Computed values

According to HSE06, Hf1 O10 Zr4 (space group Immm, No. 71) (at 3 GPa) has a theoretical minimum vertical band gap of 5.174 eV.